DFT-r2SCAN gives the (100) surface of InAl2NP2 (I-4m2) (9.4 Å film) an ionization potential (IP) of 4.95 eV. DFT-PBEsol gives a Sb-on-Ta substitution (Sb_Ta) in tantalum niobium nitride (Ta2NbN3) (P63/mmc, no. 194) (1-in-16 replacement) an electronic DOS in a window of about ±0.4 eV centered on the Fermi energy of 0.283 states/eV per atom. MACE-MPA-0 (machine-learned potential) gives the Ta-V-Co compound TaVCo (Ima2, no. 46) an incompressibility of 178 GPa. DFT-HSE06 gives Cr3TeSe8 (P-3m1, no. 164) a magnetic moment per atom of 0.57 μ_B/atom. DFT-PBEsol predicts that hafnium zirconium selenide (HfZrSe4) (Pc, no. 7) has a hole effective mass (harmonic mean over directions) of 0.261 m₀ and a ZrSe2–HfSe2 mixing energy (Pca21 endmembers as reference) of 0.093 meV atom⁻¹. DFT-r2SCAN predicts that Sb substituting for Ti in ZrTi2N4 (Cmcm) (12.5% Sb) has an electronic DOS in a window of about ±0.4 eV centered on the Fermi energy of 0.074 states/eV per atom. MACE-MPA-0 (machine-learned potential) gives a W-on-Nb substitution (W_Nb) (5-fold site) in γ-Nb4N3 (I4/mmm, no. 139) (1-in-20 replacement) a ΔE_sub of 1.49 eV. r2SCAN+D3(BJ) gives Ge substituting for In (site 1 of 2) in Pt12PdIn3 (P4/mmm) (1 in 6) (remark: doubtful: it includes the strain energy of another functional's geometry) a ΔE_sub of 0.88 eV. DFT-PBEsol gives Ca4TeSF4 (Cmmm, no. 65) (remark: doubtful: it relaxed to a cell whose proportions differ from the given one's by over 8%) a V/N of 17.7 Å3/atom. DFT-PBEsol predicts that a (001)-oriented film of Zr-Ir-Sn compound ZrIr4Sn6 (~10 Å thick, indexed on the ordered crystal's axes, outermost Sn replaced by Ge) has a WF of 4.77 eV. DFT-r2SCAN predicts that the (001) surface of Mg4YPt2 (P42/mnm) (8.9 Å film) has a WF of 3.84 eV. EAM (force field) gives the (101) surface plane of Pt-Pd-Cu compound Pt5PdCu4 (P4/mmm, no. 123) (10.8 Å thick) a surface formation energy of 2.42 J/m².